Calculated properties

Within PBE+D3(BJ), substitutional boron on the silicon site in silicon disulfide (P21/c, no. 14) (1 out of 12) is found to have a substitution energy of 2.16 eV.
Within PET-MAD-S 1.6+D3(BJ) (machine-learned potential), As substituting for Se in ZrHfS3Se (P3m1) (1 in 4) is found to have a substitution energy of 2.17 eV.
Substitutional platinum on the nickel site in epsilon-FeSi-type nickel monosilicide (1 out of 16) was studied in optB86b-vdW (remark: doubtful: it includes the strain energy of another functional's geometry), where its substitution energy equals 0.38 eV.
Within GGA-PBEsol, substitutional lithium on the silver site in AgCuAl2 (P4mm, no. 99) (1 out of 8) is found to have a substitution energy of -0.47 eV.
Within PBE+D3(BJ), I substituting for Se (next to 3 Mo) in WMoS2Se2 (P3m1) (1 in 8) is found to have a substitution energy of 1.48 eV.
Sc substituting for Ti (site 1 of 3) in WTi3Si4 (Pmm2) (1 in 12) was studied in r2SCAN+rVV10 (remark: doubtful: it includes the strain energy of another functional's geometry), where its substitution energy equals 0.51 eV.
Na substituting for K in KNO3 (R3m) (1 in 7) was studied in r²SCAN, where its substitution energy equals 0.52 eV.
Within PET-OMAD-S (machine-learned potential), substitutional germanium on the aluminum site in Pt2CuAl (P4/mmm, no. 123) (1 out of 8) is found to have a substitution energy of 1.53 eV.